Simulation summary

[r2SCAN] BaTaF7 (space group #205): bulk modulus B0 = 52 GPa